{"compound": "Ga1 Sb1 Se2 Te1", "system": "2D slab, +4.5% biaxial strain in its plane", "method": "rSCAN", "remark": "doubtful", "E_vac − E_VBM [eV]": 5.9}